First-principles data

Calculations on H_i point defect near the interface of a-HfO₂ on a-Al₂O₃ (1.9 Å into the amorphous Al2O3 from interface 1, bonded to 1 O at charge +1, bonded to 2 Al at charge -1) with DFT-r2SCAN (remark: one site in one model; one charge is only metastable; the H stays a proton, with its electrons on the stack's own atoms; the same calculation in HSE06 missed its lab check) yield a defect level (+1/0) above EV of a-HfO₂ of 4.69 eV.
With TASK, we obtain for O_i point defect near the interface of a-HfO₂ on a-SiO₂ (3.4 Å into the amorphous HfO2 from interface 2, bonded to 2 O at charge +2, bonded to 4 Hf at charge -2) (remark: one site in one model; includes a wider rearrangement of the stack; the defect moves or rebonds away from this site; the same calculation in HSE06 missed its lab check) a defect level (0/-2) above EV of a-HfO₂ of 1.30 eV.